When ordered FeS0.5Se0.5 (No. 99) is calculated with PBE (remark: doubtful: it includes the strain energy of another functional's geometry), the energy of formation is -0.4 eV/atom.

When Cd6SSe3Te2 (No. 12) is calculated with r2SCAN, the energy of formation is -0.5 eV/atom.

We ran PW91 on ordered Sn0.5Si1.5GeC (No. 156) (remark: doubtful: it includes the strain energy of another functional's geometry) and found that its energy of formation is 0.2 eV/atom.

When TiSnS4 (P3m1) is calculated with PBE+D3(BJ), the energy of formation is -1.0 eV/atom.

We ran r2SCAN+rVV10 on MnFePtNi (No. 47) (remark: doubtful: it includes the strain energy of another functional's geometry) and found that its energy of formation is -0.3 eV/atom.

We ran MACE-MPA-0 (machine-learned potential) on Fe2Co3Pd3 (No. 69) and found that its energy of formation is 0.0 eV/atom.

We ran PBEsol on KNaSe (P4/nmm) and found that its energy of formation is -1.0 eV/atom.

We ran PBEsol on MgTe3 (P-421m) and found that its energy of formation is -0.2 eV/atom.

When SnPbS2 (No. 123) is calculated with LDA, the energy of formation is -0.6 eV/atom.

We ran r2SCAN on TiSnS (No. 156) (remark: doubtful: it includes the strain energy of another functional's geometry) and found that its energy of formation is -0.7 eV/atom.

We ran MACE-MPA-0+D3(BJ) (machine-learned potential) on ordered SrZr0.5Hf0.5O3 (No. 38) and found that its energy of formation is -3.5 eV/atom.

We ran MACE-MPA-0 (machine-learned potential) on YP (No. 225) and found that its energy of formation is -1.6 eV/atom. In the lab, it shows a formation enthalpy of -73.7 kcal/mol, or -1.6 eV/atom (NaCl type).

We ran vdW-DF on RuIrO4 (No. 14) (remark: doubtful: it includes the strain energy of another functional's geometry) and found that its energy of formation is -1.0 eV/atom.

When L12 FeAu3 is calculated with PBE (remark: not the ground state), the energy of formation is 0.2 eV/atom.

When ordered Sn0.5Si0.5O2 (No. 65) is calculated with PBE, the energy of formation is -1.9 eV/atom.

We ran PBE+U on Rb4NiSi2O7 (No. 2) and found that its energy of formation is -2.4 eV/atom.